First-principles data

Crystal & Symmetry & Theory & Calculated band gap E$_g$ [eV] \\
\hline
tetragonal KGaSe$_2$ & I$\bar{4}$m2 & DFT-HSE06 & 1.97 \\